Calculated properties

Within DFT (LDA), InB4N4P (space group R3m) (remark: doubtful: it includes the strain energy of another functional's geometry) is found to have an E_f of -0.49 eV per atom. FeCo2Ga3 (space group P4/mmm) was studied in AM05 (remark: doubtful: it includes the strain energy of another functional's geometry), where its E_f equals -0.27 eV per atom. NaLiGa2Te4 (space group I-4) was studied in DFT-PBEsol, where its E_f equals -0.54 eV per atom. B3Al2P4As (space group R3m) was studied in optB88-vdW (remark: doubtful: it includes the strain energy of another functional's geometry), where its E_f equals -0.24 eV per atom. Na2MgSiS4 (space group I-42m) was studied in DFT-r2SCAN, where its E_f equals -1.29 eV per atom. TiPt3S3Se5 (space group Pm) was studied in HSE06+D3(BJ), where its E_f equals -0.67 eV per atom. Within DFT-PBEsol, ordered Cd0.5Zn0.5SnSb2 (space group I-4) is found to have an E_f of 0.00 eV per atom. Within DFT-r2SCAN, ordered GaP0.25As0.75 (space group Pm) is found to have an E_f of -0.46 eV per atom. Within vdW-DF-cx, Ni2CrS4 (space group I-42m) is found to have an E_f of -0.66 eV per atom. Within DFT-r2SCAN, PtTiCuAl3 (space group Pmm2) is found to have an E_f of -0.52 eV per atom. Within MS-PBEl, CsCuO (space group Cmcm) is found to have an E_f of -0.91 eV per atom. Within PET-MAD-S 1.6 (machine-learned potential), Ba2Sb (space group I4/mmm) is found to have an E_f of -1.14 eV per atom. ordered Rb0.5Na0.5CuSe (space group P-3m1) was studied in WC (remark: doubtful: it includes the strain energy of another functional's geometry), where its E_f equals -0.62 eV per atom. TiV2Sb (space group P4_2/mmc) was studied in r²SCAN+D3(BJ), where its E_f equals -0.33 eV per atom. Ir2AgZn3 (space group Cmmm) was studied in SCAN (remark: doubtful: it includes the strain energy of another functional's geometry), where its E_f equals -0.12 eV per atom. Within DFT-HSE06, LiTlGeF6 (space group P312) is found to have an E_f of -2.62 eV per atom. Ba2CoGa (space group R3m) was studied in SevenNet-l3i5 (machine-learned potential), where its E_f equals -0.20 eV per atom. Within DFT-PBEsol, Ag3Ga2 (space group P-3m1) is found to have an E_f of 0.03 eV per atom. Within DFT-r2SCAN, VWCN (space group Pmn2_1) is found to have an E_f of -0.69 eV per atom. Pd7In (space group I4/mmm) was studied in PET-MAD-S 1.6 (machine-learned potential), where its E_f equals -0.26 eV per atom. InGaPBi (space group P3m1) was studied in DFT-r2SCAN, where its E_f equals -0.17 eV per atom. BiTlF6 (space group R-3) was studied in DFT-PBEsol, where its E_f equals -2.08 eV per atom. Within SevenNet-0 (machine-learned potential), ordered PdSi0.75Ge0.25 (space group Pm) (remark: doubtful: it relaxed to a cell whose proportions differ from the given one's by over 8%) is found to have an E_f of -0.53 eV per atom. Mo3Ag (space group P2/m) was studied in AM05, where its E_f equals 0.37 eV per atom. Au2CdSiTe4 (space group I-42m) was studied in DFT-r2SCAN, where its E_f equals -0.15 eV per atom. Within LAK, TaV3P2 (space group I4mm) (remark: doubtful: it includes the strain energy of another functional's geometry) is found to have an E_f of -0.75 eV per atom. LaPdGeC (space group P4/nmm) was studied in MACE-MPA-0 (machine-learned potential), where its E_f equals -0.44 eV per atom. Within DFT-HSE06, ZrTaSn (space group P4/nmm) (remark: doubtful: it includes the strain energy of another functional's geometry) is found to have an E_f of -0.43 eV per atom. TaV3Si2C2 (space group P3m1) was studied in WC (remark: doubtful: it includes the strain energy of another functional's geometry), where its E_f equals -0.61 eV per atom. Ir3InAl2 (space group P4/mmm) was studied in PET-OMat-S (machine-learned potential), where its E_f equals -0.65 eV per atom. Within DFT-HSE06, BaPdInGa (space group R3m) (remark: doubtful: it includes the strain energy of another functional's geometry) is found to have an E_f of -0.64 eV per atom. ordered Rb3Au2Br0.5Cl0.5 (space group I4/mmm) was studied in DFT-r2SCAN, where its E_f equals -0.91 eV per atom.